amorphous SiO2 with 4.1 OH groups/nm², C atom (in a molecule with no bond to the surface; bonded to 2 H and 2 C; 0.9 Å below the adsorbate-free surface's top heavy atom) of intact adsorbed HexSH, θ = 0.69 nm⁻² by HSE06 ΔSCF on r2SCAN+rVV10 geometries (remark: its lab check passed, but had no case like this; one small patch, and a learned potential made the glass; the surface is metastable, as it has a lower form) -> carbon 1s ionisation energy referred to the adsorbate-free surface's vacuum level after calibration against a single measured line 290.03 eV